DFT results

formula	system	theory	result
the second transition state in the aqueous cleavage of the Ge-Ge bond of Ge(GeH3)3-GeH3 (a cluster model of germanium) by water (helped by NH3)	3 further explicit waters, etchant at 1 mol/L, direct path with no adduct; at this point: H transfer	ωB97M-V/SMD//B3LYP-D4	intrinsic atomic orbital partial charge on the central germanium atom 0.44 e; intrinsic atomic orbital (IAO) charge of the departing germanium -0.05 e
second intermediate in the aqueous cleavage of the Ge-Ge bond of Ge(GeH3)(OH)2-GeH3 (a cluster model of germanium) by HF2⁻	1 further explicit water, etchant at 1 mol/L, associative path; at this point: with the bond broken and a new group on the center	ωB97M-V/SMD//B3LYP-D4	intrinsic atomic orbital partial charge on the central germanium atom 1.39 e; intrinsic atomic orbital (IAO) charge of the departing germanium -0.38 e; Wiberg index of the Ge–F bond just formed 0.61
GeH₃-SiH₃ cluster (model of SiGe) at the intermediate of its aqueous Ge-Si bond cleavage by water with help from NH₃	3 further explicit waters, etchant at 1 mol/L, direct path with no adduct; at this point: with the bond broken and a new group on the center	ωB97M-V/SMD//B3LYP-D4	intrinsic atomic orbital partial charge on the central germanium atom 0.81 e; intrinsic atomic orbital (IAO) charge of the departing silicon -0.28 e; Wiberg index of the Ge–O bond just formed 0.72
third intermediate in the aqueous oxidation of the Ge-Si bond of Ge(OH)3-SiH3 (a cluster model of SiGe) by H2O2 with F⁻	3 further explicit waters, etchant at 1 mol/L, its parts already together, multistep oxidation; at this point: with the bond broken and nothing in its place	ωB97M-V/SMD//B3LYP-D4	intrinsic atomic orbital partial charge on the central germanium atom 0.85 e; intrinsic atomic orbital (IAO) charge of the departing silicon 1.07 e